First-principles data

crystal & symmetry & system & functional & remark & result \\
\hline
AlN (aluminium nitride) & - & Co-for-Al substitution, charge -1, spin 3/2, about C3v symmetry, nucleus: Al with 4 N at 1.86 to 1.90 Å, 3.07 Å from the atom with the most spin, mean of 3 alike & HSE06 & the isotropic part lacks core polarization & aluminum-27 A-tensor principal value closest to zero 0.16 MHz; intermediate-magnitude principal value of the ²⁷Al hyperfine tensor 0.43 MHz; ²⁷Al principal hyperfine constant Aii (largest in magnitude) 2.23 MHz \\
α-cristobalite SiO₂(101) surface with 4.9 single silanol groups per nm² & - & N atom (in a molecule with no bond to the surface; bonded to 2 H and N; accepting an H bond from O) of intact adsorbed MeNHNH2, adsorption density 0.61 nm⁻² & r²SCAN on r²SCAN+rVV10 geometries & - & ground-state Bader charge of N -0.80 e; Bader atomic charge q(N) in the core-hole final state, hole charge counted -0.90 e; core-hole-induced increase in the adsorbate's Bader electron count (overestimates CT) 0.13 \\
amorphous In-Zn oxide (In:Zn = 1:5) & - & Zn atom (with a share of the trapped electrons; neighbours O at 1.92 and 1.98 Å; nearest metal Zn at 2.49 Å; 3.0 Å from the defect) at interstitial H (charge -1; as a hydroxyl; nearest metals Zn at 2.4 Å, Zn at 2.4 Å, Zn at 2.4 Å, Zn at 2.6 Å and Zn at 2.7 Å) & r2SCAN & a learned potential made the glass; metals trap two of the electrons, and in HSE06 such forms are almost never as stable as charge +1; includes a lasting rearrangement of the glass & defect-induced increase in the s-electron population of the atom's sphere 0.12 \\
hexagonal Al3 Ir1 & P6₃/mmc, no. 194 & Na₃As-type phase, stretched in the [21̄1̄0] direction under uniaxial stress conditions & r2SCAN & - & length of the most stretched Ir–Al bond at 0% tensile strain 2.793 angstrom; length of the most stretched Ir–Al bond at 1% tensile strain 2.814 angstrom; length of the most stretched Ir–Al bond at 2.5% tensile strain 2.845 angstrom \\
monoclinic hafnium(IV) oxide & P2₁/c, no. 14 & S-for-O substitution next to a Ti-for-Hf substitution, energetically preferred configuration in each charge state & r2SCAN & not checked against measurements & relaxation volume in charge state 0 11.7 Å³; slope of the defect formation energy versus biaxial strain in the (001) plane (tensile positive) for charge state 0 -61 meV/%; strain derivative of the defect formation energy under uniaxial tension along [100], charge state 0 -36 meV/% \\
amorphous indium-gallium oxide (1:1 In:Ga) & - & Ga atom (bonded to 5 O at 1.82 to 2.09 Å), pristine, quenched model 8 & r²SCAN with semicore states & such values missed their lab check; a learned potential made the glass & ⁷¹Ga quadrupolar coupling constant C_Q -15.1 MHz \\
the reaction Ru(CH2CHCH2)2(cod)* → Ru(CH2CHCH2)(cod)* + CH2CHCH2* on Ru(0001) precovered with 7.5 NH per nm² & - & 1.59 nm² cell, cod: 1,5-cyclooctadiene & harmonic transition-state theory on optB88-vdW//rev-vdW-DF2 & the same calculation in rev-vdW-DF2 missed its lab check on clean surfaces' barriers; the layer has a lower arrangement that the search missed; may be too fast, as any rise to the separated fragments isn't counted & log10 of the forward rate constant in s⁻¹ at 200 °C 0.2; log10 of the forward rate constant in s⁻¹ at 300 °C 2.5; log10 of the forward rate constant in s⁻¹ at 400 °C 4.2; log10 of the reactive sticking probability at 300 °C, assuming no blocking by the layer -5.8 \\
α-aluminum(III) oxide & R3̄c, no. 167 & Hf-for-Al substitution next to a Zr-for-Al substitution, charge -1, spin 1/2, about C1 symmetry, nucleus: Al with 6 O at 1.82 to 1.99 Å, 3.5 Å from the atom with the most spin & PBEsol on HSE06 geometries & - & ²⁷Al CQ -3.92 MHz; spin density integrated over the atom's Voronoi cell 0.007 electrons \\
Ge (germanium) & - & substitutional Cr impurity, 1×10^20 uncharged defects per cm³, each with 2 unpaired electrons & PBEsol (partly with r²SCAN force constants) + T-matrix and Boltzmann transport & the same calculation in r2SCAN missed its lab check; leaves out scattering by the defect's spin or reorientation; from a small supercell, whose images affect the defect strongly; the host's gap nearly or wholly closes in this functional; sensitive to a small gap between the defect's levels & mode-averaged phonon-defect scattering rate at ν = 0.5 THz 0.14 ns⁻¹; mode-averaged phonon-defect scattering rate at ν = 1 THz 3.0 ns⁻¹; mode-averaged phonon-defect scattering rate at ν = 1.5 THz 41 ns⁻¹; mode-averaged phonon-defect scattering rate at ν = 2 THz 97 ns⁻¹; mode-averaged phonon-defect scattering rate at ν = 3 THz 64 ns⁻¹; mode-averaged phonon-defect scattering rate at ν = 4 THz 5.5 ns⁻¹ \\
CoSi2 & Fm-3m & cleavage through a sheet of As on Si sites in the (111) plane, fluorite-type structure, 2.05 As per nm² or 1 per 4 primitive cells of the plane, neutral cell, cut between atomic planes 1.53 Å apart, with Si outermost on both sides & r²SCAN+rVV10 on r²SCAN geometries & not checked against measurements & change in rigid work of separation per As atom relative to the pure crystal -1.37 eV; σ_max of the rigid traction–separation curve (estimated at the r²SCAN peak position) 28.5 GPa; relative change in peak traction compared with the pure crystal, estimated at the r2SCAN peak opening -10.6 % \\
hexagonal lanthanum sesquioxide & P3̄m1, no. 164 & N-for-O substitution, total magnetic moment 2 μB for q = +3 and 1 μB for q = +2 & r2SCAN & one charge is never the lowest (negative U); such values missed their lab check & free-to-bound emission linewidth at 0 K (electron capture in charge state +3) 0.45 eV \\
O vacancy with 2 N in place of 2 O beside it near the interface of orthorhombic HfO2(100) on amorphous SiO2 & - & orthorhombic HfO₂ side, distance to interface 1 = 0.3 Å & HISS & one site in one model; the defect moves or rebonds away from this site; includes a wider rearrangement of the stack; the same calculation in HSE06 missed its lab check & ε(+3/0) above the valence band of orthorhombic-phase HfO₂ 2.38 eV; ε(0/-2) above the valence band of orthorhombic-phase HfO₂ 6.09 eV \\